[r2SCAN+rVV10] amorphous SiO2 terminated with free OH groups at 1.4 per nm², etch step (*O)2SiF2 + HCl(g) → (*O)SiClF2 + *OH (HCl breaking the Si-O back bond; once the site has reacted with 1 HF), 1.45 nm² slab cell, reaction at the Si with starting bonds of 1.58 and 1.58 Å to F and 1.59 and 1.61 Å to O, of which the 1.59 Å one is cleaved (remark: one patch of a glass that a learned potential made; one site of one small amorphous model; the surface is metastable, as it has a lower form): change in zero-point energy from the adsorbed reactant to the transition state = 0.09 eV, ZPE(TS) − ZPE(separated reactants) = 0.15 eV, change in zero-point energy upon adsorption, before reaction = 0.05 eV, ΔZPE of reaction, from isolated reactants to product = 0.11 eV